## Mo1 Nb1 S1 Se3 (No. 156), arsenic substitutional on sulfur (As(S)) (next to 3 Nb), substituted fraction x = 1/6
PET-MAD-S 1.6 (machine-learned potential) results
remark: doubtful: it includes the strain energy of another functional's geometry
substitutional energy: 1.90 eV

## Mg1 O3 Zn2 (No. 8), yttrium substitutional on magnesium (Y(Mg)) (site 1 of 2), substituted fraction x = 1/6
DFT-PBEsol results
substitutional energy: -0.82 eV

## In2Ga2AlAs5 (Cm), Cd substituting for In (site 1 of 2), 1 in 6
DFT (LDA) results
remark: doubtful: it includes the strain energy of another functional's geometry
substitutional energy: 0.68 eV

## C2 Si1 Ti1 (No. 156), vanadium substitutional on titanium, substituted fraction x = 1/9
PET-MAD-S 1.6 (machine-learned potential) results
substitutional energy: 0.61 eV

## Hf1 P2 Sr1 (No. 166), europium substitutional on strontium (Eu(Sr)), substituted fraction x = 1/7
MACE-MPA-0 (machine-learned potential) results
substitutional energy: -0.40 eV

## C1 Hf1 N1 Ti1 (No. 119), bismuth substitutional on titanium (Bi(Ti)), substituted fraction x = 1/8
DFT-PBEsol results
substitutional energy: 7.47 eV

## N3 Nb1 Ta2 (No. 143), molybdenum substitutional on niobium (Mo(Nb)) (3-fold site), substituted fraction x = 1/6
MACE-MPA-0 (machine-learned potential) results
substitutional energy: 1.07 eV

## Ag1 Bi2 Co1 Y2 (No. 160), hafnium substitutional on yttrium (Hf(Y)) (next to 1 Co), substituted fraction x = 1/8
DFT-PBEsol results
substitutional energy: 1.62 eV